* (001) Hg7In32MoSe24 surface (space group P1): r2SCAN+rVV10 specific surface energy 0.39 J/m2
* (1-10) Hg7AuIn32Se24 surface (space group P1): r2SCAN+rVV10 specific surface energy 0.45 J/m2
* (101) Ag2Ga2SeS3 surface (space group C2): r2SCAN meta-GGA specific surface energy 0.46 J/m2
* Li2BaSrH6 (space group P4/mmm), (001) surface: r2SCAN meta-GGA specific surface energy 0.72 J/m2